Computed values

We ran PET-OMat-S (machine-learned potential) on L12-ordered NiPd3 and found that its cell volume per atom is 14 Å³ per atom.
We ran PBEsol on orthorhombic TiSi2O6 [No. 21] (remark: doubtful: it includes the strain energy of another functional's geometry) and found that its ΔEf is -2.8 eV atom⁻¹.
When HfZr [Cmmm] is calculated with r2SCAN+rVV10, the near-Fermi-level density of states (DOS, window half-width ≈ 0.2 eV) is 1.503 states/eV per atom and the mean Fermi speed is 3.668 10⁵ m/s.
We ran r2SCAN on trigonal InGa5N6 [No. 156] and found that its reciprocal of the direction-averaged inverse hole effective mass is 0.602 m0.